Computed values

HSE06 gives PdPtNi4B2 [Amm2] (-0.8% biaxial strain in the (001) plane) (remark: doubtful: it relaxed to a cell whose proportions differ from the given one's by over 8%) a density of states N(E) averaged over approximately E_F ± 0.2 eV of 0.316 states/eV per atom, a strain energy per atom of 1.109 meV atom⁻¹ and a mean in-plane stress σ_∥ (positive = tensile) of -2.213 GPa.
HISS gives HfFeCo4 [F-43m] a density of states N(E) averaged over approximately E_F ± 0.2 eV of 0.281 states/eV per atom, a spin polarization near E_F of 23.78 % and a largest atomic spin magnetic moment of 3.313 μ_B.
PBEsol gives Ti2NbCo3 [Amm2] (under an applied pressure of 5 GPa) a density of states N(E) averaged over approximately E_F ± 0.2 eV of 1.329 states/eV per atom, a spin polarization near E_F of -24.98 % and a largest atomic spin magnetic moment of 0.977 μ_B.
LDA predicts that Tl2Se [P-3m1] has a density of states N(E) averaged over approximately E_F ± 0.2 eV of 0.070 states/eV per atom.
WC predicts that C15 TaCo2 [Fd-3m] has a density of states N(E) averaged over approximately E_F ± 0.2 eV of 1.457 states/eV per atom, a spin polarization near E_F of -20.68 % and a largest atomic spin magnetic moment of 0.346 μ_B.
r2SCAN predicts that Ag8Al [C2/m] (remark: doubtful) has a density of states N(E) averaged over approximately E_F ± 0.2 eV of 0.228 states/eV per atom.
PBEsol gives ordered Sn0.6Ge0.1Si0.3 [R3m] (biaxial ε_∥ = -1.5%, (0001) plane) (remark: doubtful: the k-mesh, or the interpolation on it, may be too coarse) a density of states N(E) averaged over approximately E_F ± 0.2 eV of 0.156 states/eV per atom.
PBEsol gives TaNb4MoC3 [Cm] a density of states N(E) averaged over approximately E_F ± 0.2 eV of 0.390 states/eV per atom.